When the etch step (*Si)2(*SiH)Si(CH3) + HF(g) → (*Si)2SiF(CH3) + *SiH2 (HF breaking the Si-Si dimer bond) on (2×1)-reconstructed Si(100) surface with each dimer atom capped by a single H (1.18 nm² surface cell) is calculated with RPBE//r2SCAN+rVV10 (remark: not checked against measurements), the adsorption energy before reaction (negative if bound) is 0.01 eV and the reaction energy (from the separated reactants to the product) is -0.57 eV.
We ran r2SCAN+rVV10 on CHF$_{3}$ adsorption on hydroxylated hexagonal La$_{2}$O$_{3}$(0001), OH coverage 10.0 nm⁻² (non-dissociative adsorption, θ = 0.83 nm⁻²) (remark: one of several forms of this termination; the surface is metastable, as it has a lower form) and found that its deformation energy of the surface is 0.05 eV, its deformation energy of the adsorbate is 0.01 eV, its interaction energy of the deformed adsorbate and surface is -0.53 eV, its nonlocal dispersion term of the adsorption energy is -0.22 eV, its zero-point energy change on adsorption is 0.02 eV and its highest harmonic wavenumber of the adsorbate is 3111 cm-1.
When the gas-phase reaction PPh3 → PPh2 + Ph is calculated with PBE0-D3(BJ) (remark: not checked against measurements), the bond dissociation enthalpy at 298 K is 329.0 kJ/mol and the reaction entropy at 298 K and 1 bar is 202 J/(mol K).
When the loss of one H atom from adsorbed N$_{2}$H$_{4}$ to the Ir(211) surface, leaving NH$_{2}$NH* and H* is calculated with harmonic transition-state theory on rev-vdW-DF2 (remark: this method missed its lab check on barriers), the log10 of the forward rate constant in s⁻¹ (200 °C) is 7.8, the log10 of the forward rate constant in s⁻¹ (300 °C) is 8.6, the log10 of the forward rate constant in s⁻¹ (400 °C) is 9.3, the log10 of the backward rate constant in s⁻¹ (300 °C, per site at unit coverages) is 3.5 and the log10 of the reaction probability per collision from the gas (300 °C) is 0.0.
When the aqueous reaction HF + Si(OSiH3)4 → SiF(OSiH3)3 + SiH3(OH) (undissociated molecules at 1 mol/L in pure water, no explicit solvent) is calculated with ωB97M-V/SMD//B3LYP-D4 (remark: checked against only a few measurements; the continuum hydrates HF too weakly), the Gibbs energy of reaction at 25 °C is -24.6 kJ/mol and the electronic energy of reaction is -20.7 kJ/mol.
We ran r2SCAN + SOC + Boltzmann transport with a constant mean free path on Ni$_{3}$CdN (Pm$\bar{3}$m, no. 221) (r²SCAN geometry) (remark: the same calculation in r2SCAN missed its lab check; the mean Hall coefficient's sign depends on the scattering that is assumed) and found that its ordinary weak-field Hall coefficient at 295 K (negative if electron-like) is 0.702 ×10⁻¹⁰ m³/C.
We ran harmonic transition-state theory on optB88-vdW//rev-vdW-DF2 on the CHNH* → HCN* + H* step on the Si-terminated RhSi(011) slab (MnP prototype, axes b < a < c) (remark: the same calculation in rev-vdW-DF2 missed its lab check on barriers) and found that its log10 of the forward rate constant in s⁻¹ (200 °C) is -0.7, its log10 of the forward rate constant in s⁻¹ (300 °C) is 1.7, its log10 of the forward rate constant in s⁻¹ (400 °C) is 3.4 and its log10 of the backward rate constant in s⁻¹ (300 °C, per site at unit coverages) is 4.9.
We ran PBE0-D3(BJ)/SMD//B3LYP-D4 on the breaking of the Ge-O bond in GeH$_{3}$-OH with HF$_{2}$⁻ as the aqueous etching species (1 M etchant, 3 more waters treated explicitly, associative channel) (remark: this method missed its lab check; no saddle was found, so a constrained structure stands in for it) and found that its Gibbs energy of the first transition state relative to the separated reactants (Ge-F forms and H transfer, 25 °C) is 57.0 kJ/mol and its Gibbs energy of the second transition state relative to the separated reactants (Ge-O breaks, 25 °C) is 32.5 kJ/mol.
We ran r²SCAN on (O$_{2}$)_i in amorphous In–Ga–Zn–O (In:Ga:Zn = 3:2:1) (averaged over sites bordering voids, Fermi level at the bottom of the conduction band, O$_{2}$ gas as reference) (remark: a learned potential made the glass; not checked against measurements, and a related check on crystals missed; without dispersion) and found that its formation energy (charge 0) is 0.76 eV, its formation energy (charge -1) is 0.38 eV and its formation energy (charge -2) is 0.20 eV.
We ran r²SCAN on the asymmetric 88° grain boundary (0 -1 1)/(2 3 -1) in δ-Ni2Si (remark: not checked against measurements) and found that its grain boundary energy is 0.63 J/m².
When a Ga atom (bonded to 4 O; to 5 O without the defect; 2.20 Å from the defect) at an O vacancy holding one H (charge +1; as H on metal; the missing O was bonded to 3 Ga; nearest metals Ga at 1.7 Å, Ga at 1.8 Å, Ga at 2.2 Å, Ga at 3.5 Å and Ga at 3.5 Å) in a-GaZnO (Ga:Zn = 5:1) is calculated with r²SCAN (remark: such values missed their lab check; a learned potential made the glass), the quadrupole coupling C_Q of ⁷¹Ga is 24.6 MHz and the field-gradient asymmetry η is 0.63.
When C in place of one Si atom 3.3 Å below the Ni/Si-terminated NiSi(010) surface (axes b < a < c) is calculated with RPBE on rescaled rev-vdW-DF2 geometries (remark: the same calculation in rev-vdW-DF2 missed its lab check on pure metals), the substitution energy (C taken from gaseous CH4 minus 2 H2, Si returned to solid Si) is 4.54 eV and the segregation energy (from the like site 5.0 Å deep, negative if this site is favored) is 0.02 eV.
When a vdW heterojunction of 1L PtS$_{2}$ on 1L HfS$_{2}$ with antiparallel AbC-AcB stacking order (stacking sequence read from the bottom up, capital letters denote anions, lattice-matched by strain) is calculated with r2SCAN+rVV10 (remark: not checked against measurements), the interlayer spacing between the facing atomic planes is 3.024 Å, the electrostatic potential step (vacuum above minus below) is -41.3 mV, the interlayer shear mode of rigid layers is 16.1 cm-1, the interlayer breathing mode of rigid layers is 30.9 cm-1 and the electron transfer from the lower layer to the upper is 1.19 ×10¹² cm⁻².
We ran r2SCAN+rVV10 on the reaction O-H* + Hf(NMe2)4 → O-Hf(NMe2)3* + HNMe2 (Hf(NMe2)4 = tetrakis(dimethylamido)hafnium) at a full inhibitor layer of acetic acid (bound by AcOH + OH* → C2H3O2* + H2O; 3.4 per nm²), less one molecule per cell, on amorphous WO$_{3}$ with 4.1 OH/nm² (model of the native oxide on W) (1.46 nm² supercell) (remark: not checked against measurements; its electronic state is in doubt; may be too low, as electrons probably enter the slab's coarsely sampled conduction band; one patch of a glass that a learned potential made) and found that its reaction energy (from the separated reactants to the separated products) is -1.43 eV.
We ran r2SCAN+rVV10 on Sc-substituted AlN in the zinc blende structure, with a Sc cation site fraction of 25% (0 GPa, Al$_{36}$Sc$_{12}$N$_{48}$ quasirandom supercell, single configuration) (remark: not checked against measurements) and found that its energy relative to the wurtzite phase is 99.8 meV per formula unit.
When the removal of one surface atom as NH3(g) on GaN(0001), with OH on three in four of the top Ga atoms and H2O on the rest, after adsorbing 5.7 HF per nm² (1.05 nm² cell) is calculated with RPBE//r2SCAN+rVV10 (remark: not checked against measurements; a rebuilt layer, which a real surface needn't reach; an upper bound; the polar slab has an unscreened field; the starting surface has a lower form), the removal energy (at the easiest site found, with any ligands taken from the surface) is 1.13 eV.
When the gas-phase dissociation GaMeF2⁺ → GaMeF + F⁺ is calculated with ωB97M-V//ωB97X-D3(BJ) (remark: not checked against measurements), the dissociation energy at 0 K is 11.79 eV.
When the reaction Hf(NMe2)4 → C8H23HfN4* + H* (by C-H scission; Hf(NMe2)4 = tetrakis(dimethylamido)hafnium) at a full inhibitor layer of ethanol (bound by EtOH → C2H5O* + ½ H2; 6.7 per nm²), less one molecule per cell, on bare W(110) (1.48 nm² cell) is calculated with rev-vdW-DF2//r2SCAN+rVV10 (remark: not checked against measurements; its electronic state is in doubt; the reference layer relaxed to a lower form), the activation barrier (from the adsorbed state) is 1.46 eV.
We ran PBE0-D3(BJ)/SMD//B3LYP-D4 on the Si(GeH$_{3}$)(SiH$_{3}$)(OH)-SiH$_{3}$/H2O etch reaction (SiGe cluster model, Si-Si bond breaking, aqueous) (direct mechanism in pure water, no adduct, 3 extra explicit H2O) (remark: this method missed its lab check) and found that its Gibbs energy barrier at 25 °C (largest rise from the reactants or any minimum reached first) is 109.4 kJ/mol and its log10 of the Eyring rate per bond in s⁻¹ (25 °C, in pure water) is -6.4.
When aluminum-doped Hf$_{0.5}$Zr$_{0.5}$O$_{2}$, monoclinic P21/c polymorph, 6.25% cation-site substitution, 1.56% of O sites vacant as compensation (0 GPa, Hf$_{15}$Zr$_{15}$Al$_{2}$O$_{63}$ quasirandom supercell, single configuration) is calculated with r2SCAN+rVV10, the mean Bader charge of Al is 2.59 e, the mean Bader charge of Hf is 2.72 e, the mean Bader charge of Zr is 2.68 e and the mean Bader charge of O is -1.37 e.
When gaseous SiHFClBr (name: bromochlorofluorosilane) is calculated with ωB97M-V//ωB97X-D3(BJ), the vertical ionization energy is 11.37 eV and the adiabatic ionization energy is 10.93 eV.
We ran r2SCAN with semicore states on an O atom (bonded to 3 Ga at 1.82 to 2.01 Å) in a-InGaO (In:Ga = 1:5) (pristine structure from quench run 2) (remark: such values missed their lab check; a learned potential made the glass; the sign means little, as η is near 1) and found that its quadrupole coupling C_Q of ¹⁷O is 4.40 MHz.
We ran PBEsol on HSE06 geometries on C on O's site in monoclinic HfO2 (P21/c) (charge +1, spin 1/2, on the O site with 3 Hf at a mean 2.08 Å, about C1 symmetry, nucleus: Hf with 7 O at 2.04 to 2.24 Å, 3.14 Å from the atom with the most spin) (remark: the isotropic part lacks core polarization) and found that its isotropic ¹⁷⁷Hf hyperfine coupling a is 29.4 MHz and its axial ¹⁷⁷Hf hyperfine coupling b (A∥ = a + 2b) is 2.03 MHz.
When one Ar atom in AlN in the amorphous state is calculated with rev-vdW-DF2 on r2SCAN+rVV10 geometries (remark: not checked against measurements; a learned potential made the glass; in some cells a lower path may be missing, or one of the path's saddles is unconfirmed, so the barrier may be too low), the barrier to permeation (highest point of the easiest path through the glass, relative to the free gas, median over 5 cells) is 7.36 eV.